[PBEsol ΔSCF on r²SCAN+rVV10 geometries] amorphous HfO2 surface with OH at an areal density of 6.7 nm⁻², Si atom (bonded to O and 3 C) of intact adsorbed SiMe3(OH), coverage 0.84 per nm² (remark: not checked against measurements; one small patch, and a learned potential made the glass): core-level Si 2p3/2 binding-energy shift (relative to Si bonded to O and 3 C in gaseous SiMe3(OH)) = -0.79 eV
[r²SCAN with semicore states] amorphous In-Ga-Zn-O (In:Ga:Zn = 1:3:2), O atom (bonded to 1 Ga and 3 Zn at 1.81 to 2.17 Å), defect-free, quenched sample 8 (remark: such values missed their lab check; a learned potential made the glass): ¹⁷O quadrupole coupling constant (C_Q) = 3.67 MHz
[HISS + transition-state theory with a kT/h prefactor] O vacancy near the interface of SiO2 on the polar faces of Al0.25Ga0.75N, 3.0 Å into the amorphous SiO2 from interface 1, the metal face, (0001), of Al0.25Ga0.75N against SiO2, total charge 0, reaction: Si-Si + H2O → Si-OH + H-Si (remark: one path at one site in one model; may include a change elsewhere in the stack; more than one step, with one saddle converged; not checked against measurements): common logarithm of the zero-point-corrected back-reaction rate in s⁻¹ at 125 °C = -24.1, common logarithm of the zero-point-corrected back-reaction rate in s⁻¹ at 400 °C = -8.7
[r²SCAN with half a core hole] amorphous GaZnO_x (Ga/Zn = 1/1), O atom (neighbours Ga at 1.84 Å (which has 4 O), Zn at 1.90 Å (4 O), Zn at 1.92 Å (5 O)), defect-free, quenched sample 4, 1 eV broadening, energy scale calibrated to ZnO's measured peak (remark: such values missed their lab check; a learned potential made the glass): O K-edge onset energy (σ = 0.25 Mb) = 532.51 eV, center of mass of the O K-edge XAS spectrum between 528 and 548 eV = 539.01 eV, O K-edge NEXAFS peak position (1st of 2) = 536.3 eV, O K-edge absorption peak energy (2nd of 2 peaks) = 544.9 eV
[RPBE//r²SCAN+rVV10] hydroxylated α-cristobalite SiO2(101) (single silanols, 4.9 OH/nm²), reaction O-SiH2(NEt2)* + H2O2 → O-SiH2(OOH)* + HNEt2 (co-reactant's ligand exchange; following O-H* + SiH2(NEt2)2 → O-SiH2(NEt2)* + HNEt2; the grafted Si is bonded to one O of the surface), 1.63 nm² cell (remark: not checked against measurements): E_ads before reaction (negative = bound) = -0.30 eV, E_rxn at the preferred site among those considered (non-interacting reactants to non-interacting products) = -0.78 eV
[a mean-field microkinetic model on RPBE//rev-vdW-DF2 (worse than guessing on published processes)] thermal ALD of CoSi2 on Co/Si-terminated CoSi2(110) from Co(acac)2, then SiH3Cl, doses: 10 Pa for 2 s then 100 Pa for 10 s, with 5 s purges, acac: acetylacetonate (remark: this model missed its lab check; the model has no sink for the precursor's carbon, so any that stays limits growth; saturation is unsure, as dense layers rebuild the surface; no growth of CoSi2; that may be false, as this functional puts deposition too far uphill): net Co GPC at 200 °C = 0.00 atoms/nm², net Si GPC at 200 °C = 0.00 atoms/nm², net Co GPC at 300 °C = 0.00 atoms/nm², net Si GPC at 300 °C = 0.00 atoms/nm², net Co GPC at 400 °C = 0.00 atoms/nm², net Si GPC at 400 °C = 0.00 atoms/nm²
[r2SCAN] germanium (Fd-3m), ordered alloy with Sn on 1 of 8 Ge sites, neutral Ge7Sn cell of symmetry P-43m, in shear on (111) along [11-2], other stresses relaxed: min. Ge-Ge distance at max. stress (neighbors defined at zero strain) = 2.46 angstrom, longest Ge–Ge bond length at peak stress (bonds as defined in the unstrained crystal) = 2.55 angstrom, min. Ge-Sn distance at max. stress (neighbors defined at zero strain) = 2.6 angstrom, max. Ge-Sn interatomic distance at max. stress (zero-strain neighbor list) = 2.67 angstrom
[optB88-vdW//rev-vdW-DF2] AlH(N(CH3)2) adsorbed on Al/Cu-terminated θ-CuAl2(101) (remark: the same calculation in rev-vdW-DF2 missed its lab check): E_form using solid Al and CH4, NH3 and H2 gases as references = 0.46 eV
[rev-vdW-DF2 on r²SCAN+rVV10 geometries] GeSe2 in the amorphous state, one NH3 molecule, at one cell's bottleneck, centred 2 Å from the nearest atom of the undisturbed glass, closest contact H to Se 2.40 Å (remark: not checked against measurements; a learned potential made the glass; a lower path may be missing; the top is approximate, as no saddle converged): energy barrier for permeation from the gas phase to the highest saddle point on the most favourable path through the glass = 0.30 eV
[r²SCAN+rVV10//rev-vdW-DF2] the reaction Pt(PF3)4(g) + 4 O3(g) → Pt(s) + 4 POF3(g) + 4 O2(g) (remark: this method missed its lab check, putting depositions too far uphill): ZPE-uncorrected reaction energy (electronic energies only) = -17.22 eV, Gibbs free energy change at 200 °C for gaseous reactants and products each at 1 bar = -19.11 eV, Gibbs free energy change at 300 °C for gaseous reactants and products each at 1 bar = -19.50 eV, Gibbs free energy change at 400 °C for gaseous reactants and products each at 1 bar = -19.88 eV
[PBE0-D3(BJ)//ωB97X-D3(BJ)] gas-phase dissociation ZrCl3(hmds) → ZrCl2(hmds) + Cl, hmds: bis(trimethylsilyl)amido (remark: not checked against measurements): BDE at 0 K = 4.94 eV
[ωB97X-D3(BJ)] gas-phase ligand exchange Pt(MeCp)(CH3)3 + BH3 → PtH(MeCp)(CH3)2 + BH2CH3: Δ_rS(298 K, 1 bar) = 28.8 J/(mol K)
[LAK on r²SCAN geometries] amorphous InGaO_x (In/Ga = 1/1), H on metal at an O vacancy holding one H (charge -1; with two electrons trapped on metals) (remark: such values missed their lab check, which had only other elements; a learned potential made the glass; some sites may ionize in a larger cell; some sites aren't minima in HSE06; some sites include a lasting rearrangement of the glass; most sites are probably less stable than at charge +1): size of the quadrupole coupling C_Q of ²H, mean over the 7 sites where it's bonded to 2 In = 0.056 MHz, mean abs(C_Q) of ²H over 15 sites coordinated by 1 In and 1 Ga = 0.077 MHz
[HSE06 on r²SCAN geometries] In2O3 in the amorphous state, O atom (bonded to 4 In; 3.01 Å from the defect) (the higher in coupling of 2 such) at an O vacancy holding one H (charge +1; as H on metal; the missing O was bonded to 4 In; nearest metals In at 2.3 Å, In at 2.4 Å, In at 2.5 Å, In at 2.5 Å and In at 3.0 Å) (remark: such values missed their lab check; a learned potential made the glass): ¹⁷O quadrupole coupling constant (C_Q) = 3.35 MHz
[rev-vdW-DF2] Mg_4/β-Si3N4(0001) (bare surface), lowest form found, unreacted with the surface (remark: the same calculation in r2SCAN+rVV10 missed its lab check; an atom lies within the surface; the intact adatom is only metastable; the surface is metastable, as it has a lower form): ΔE for detaching one adatom to infinite separation on the surface = 0.20 eV
[DD-PBE0 on HSE06 geometries] monoclinic gallia, Mo_Ga center, charge 0, spin 3/2, on the Ga site with 6 O at a mean 2.00 Å, about Cs symmetry, nucleus: Ga with 4 O at 1.82 to 1.86 Å, 3.37 Å from the atom with the most spin, mean of 2 alike: ⁶⁹Ga quadrupole coupling constant = 14.4 MHz, Voronoi spin population of the atom = 0.005 electrons